Computed values

BaSn3O4 (P-62c) was studied in DFT (r2SCAN), where its crystallographic density D_x equals 5.93 g/cm^3, its energy relative to competing phases equals 33 meV/atom and its energy of cohesion equals 4.75 eV atom⁻¹. Within hybrid DFT (HSE06), Bi2GeS4 (R3m, rhombohedral) is found to have a calculated energy band gap of 0.6 eV.